| Compound | Space group | System | Method | Remark | Net spin moment of the cell [μB] | Largest spin moment on one atom [μB] |
|---|---|---|---|---|---|---|
| cubic Mg$_{3}$N$_{2}$ | Ia-3 | $\mathrm{Na_{Mg}}$ defect, on 1 of 24 sublattice sites | r2SCAN+rVV10 | - | 1 | 0.367 |
| orthorhombic As$_{3}$Cd$_{2}$CsMg$_{2}$ | Pmmm | $\mathrm{As_{i}}^{0}$ defect, supercell size: 32 atoms | DFT (r2SCAN) | doubtful | 0.333 | 0.065 |
| BiO2 | P-1 | Cr substituting for Bi (6-fold site), 1 in 12 | mBEEF | - | 1 | 1.174 |
| cubic CoPSe | P2$_{1}$3 | $\mathrm{Co_{Se}}^{0}$ defect, supercell size: 48 atoms | AM05 | - | 1 | 1.174 |
| orthorhombic Ga$_{2}$Ru | Fddd | $\mathrm{Co_{Ru}}$ defect, on 1 of 16 sublattice sites | revPBE0 | - | 1 | 1.470 |
| trigonal AsIn$_{6}$N$_{2}$P$_{3}$ | P3m1 | $\mathrm{S_{N}}$ defect (site 2 of 2), on 1 of 8 sublattice sites | DFT (r2SCAN) | doubtful: the moment doesn't fit the electron count, so bands are partly filled on this k-mesh | 0.776 | 0.058 |
| CdHgTe2 | P3m1 | Au substituting for Hg (site 2 of 2), 1 in 8 | AM05 | doubtful: the moment doesn't fit the electron count, so bands are partly filled on this k-mesh | 0.517 | 0.056 |
| orthorhombic CuO$_{6}$Ta$_{2}$ | Imm2 | $\mathrm{Ti_{Ta}}$ defect, on 1 of 8 sublattice sites | r2SCAN+rVV10 | - | 3 | 0.678 |